We ran r2SCAN meta-GGA on the (10-10) surface of NaN3 (space group R-3m) (6.3 Å film) and found that its ionization potential is 5.31 eV.

When a 2D form of AsP3 (space group Pm) (3-layer slab) is calculated with HSE12 (remark: doubtful), the ionization potential is 5.49 eV.

We ran r2SCAN+rVV10 on a (110)-oriented surface of Ga2GeTe (space group I-42d) (12.6 Å slab) and found that its ionization potential is 4.82 eV.

When the (100) surface of Ga3Al2As2Sb3 (space group I-4m2) (6.3 Å film) is calculated with HLE17 (remark: doubtful: the cells may differ in a second way, such as a distortion that only some of them made, so their differences needn't come from the stated change), the ionization potential is 5.88 eV.

We ran DFT-LDA on the (001) surface of TlCl (space group Fm-3m) (12.7 Å film) and found that its ionization potential is 5.83 eV.

When a (010)-cut slab of lithium metaplumbate (roughly 14 Å in thickness, outermost Pb sites occupied by Cr) is calculated with vdW-DF-cx, the ionization potential is 6.17 eV.

When a (010)-oriented surface of PbSnSSe (space group P21/m) (8.4 Å slab) is calculated with HSE12s, the ionization potential is 5.10 eV.

We ran r2SCAN meta-GGA on a 2D form of W2SnS5Te (space group Cm) (2-layer slab) (remark: doubtful) and found that its ionization potential is 5.94 eV.